Computed values

Task: estimate the r²SCAN result for the (10$\bar{1}$0) face of GaTe$_3$Y$_4$ [P6$_3$/mmc, #194] (remark: on (10−10), N next to Y, H to Ga and Y).
Answer: DFT-r2SCAN reaction barrier for NH$_3$ dissociation from the adsorbed molecular precursor 1.06 eV and TS energy for NH$_3$ bond scission calculated with the r2SCAN meta-GGA -0.14 eV